DFT results

formula & method & remark & electron Schottky barrier [eV] & hole Schottky barrier [eV] \\
\hline
Nb5Si3 on top of Si(100), with segregated P & r2SCAN with HSE06 band edges & this method failed its lab check & 0.41 & 0.71 \\